Formula  Symmetry  Functional  Remark  Result
Be2CrF6  I4/m  r2SCAN+U  -  largest site-resolved magnetic moment 2.92 μ_B; spontaneous magnetization 0.00 T; energy gain of the FM state over the most stable alternative spin configuration -532 meV per magnetic atom
EuNiPt  P63/mmc  GGA-PBE  -  largest site-resolved magnetic moment 6.64 μ_B; spontaneous magnetization 1.28 T; absolute spin polarisation at the Fermi level 81 %; energy gain of the FM state over the most stable alternative spin configuration 3 meV per magnetic atom
CrFe2AlGe2  Cmmm  r2SCAN meta-GGA  -  largest site-resolved magnetic moment 2.24 μ_B; spontaneous magnetization 0.77 T; absolute spin polarisation at the Fermi level 38 %; energy gain of the FM state over the most stable alternative spin configuration 9 meV per magnetic atom
NpB$_{2}$O$_{6}$  C2, #5  r2SCAN+rVV10  the magnetic order is undecided  largest site-resolved magnetic moment 0.78 μ_B; spontaneous magnetization 0.00 T; energy gain of the FM state over the most stable alternative spin configuration 0.0 meV per magnetic atom
FeAlAs₂O₈  #47  r2SCAN+U  -  largest site-resolved magnetic moment 3.95 μ_B; spontaneous magnetization 0.00 T; energy gain of the FM state over the most stable alternative spin configuration -17 meV per magnetic atom
Sr$_{2}$ScUO$_{6}$  I4/m, #87  GGA-PBE  -  largest site-resolved magnetic moment 0.84 μ_B; spontaneous magnetization 0.08 T; energy gain of the FM state over the most stable alternative spin configuration 0.0 meV per magnetic atom
LiFe2Be3  P63/mmc  GGA-PBE  -  largest site-resolved magnetic moment 2.08 μ_B; spontaneous magnetization 0.81 T; absolute spin polarisation at the Fermi level 2 %; energy gain of the FM state over the most stable alternative spin configuration 99 meV per magnetic atom
CrTeI  Pmma, #51  r2SCAN+rVV10  the magnetic order is undecided  largest site-resolved magnetic moment 3.21 μ_B; spontaneous magnetization 0.00 T; absolute spin polarisation at the Fermi level 0.0 %; energy gain of the FM state over the most stable alternative spin configuration -1 meV per magnetic atom
NaPdCrF6  P42nm  r2SCAN+U  -  largest site-resolved magnetic moment 2.39 μ_B; spontaneous magnetization 0.10 T; energy gain of the FM state over the most stable alternative spin configuration -13.1 meV per magnetic atom
AgCoF$_{3}$  Imma, #74  r2SCAN+U  -  largest site-resolved magnetic moment 2.63 μ_B; spontaneous magnetization 0.00 T; energy gain of the FM state over the most stable alternative spin configuration -36 meV per magnetic atom
KCuFe$_{2}$S$_{4}$  I-4m2, #119  r2SCAN meta-GGA  -  largest site-resolved magnetic moment 3.39 μ_B; spontaneous magnetization 0.00 T; energy gain of the FM state over the most stable alternative spin configuration -426 meV per magnetic atom
LiMgZrF$_{6}$  P312, #149  r2SCAN meta-GGA  -  largest site-resolved magnetic moment 0.44 μ_B; spontaneous magnetization 0.00 T; energy gain of the FM state over the most stable alternative spin configuration -13.2 meV per magnetic atom
Fe$_{2}$Si$_{3}$  P-4c2, #116  r2SCAN meta-GGA  -  largest site-resolved magnetic moment 0.56 μ_B; spontaneous magnetization 0.00 T
ZnMn$_{2}$O$_{3}$  P-4m2, #115  HSE06 hybrid DFT  -  largest site-resolved magnetic moment 4.00 μ_B; spontaneous magnetization 0.00 T; energy gain of the FM state over the most stable alternative spin configuration -189 meV per magnetic atom
MnFe$_{2}$P$_{6}$  P2/m, #10  GGA-PBE  -  largest site-resolved magnetic moment 1.06 μ_B; spontaneous magnetization 0.10 T; absolute spin polarisation at the Fermi level 99 %; energy gain of the FM state over the most stable alternative spin configuration 1 meV per magnetic atom
LiMoF$_{6}$  P-1, #2  r2SCAN+U  the magnetic order is undecided  largest site-resolved magnetic moment 0.53 μ_B; spontaneous magnetization 0.11 T; energy gain of the FM state over the most stable alternative spin configuration 0.0 meV per magnetic atom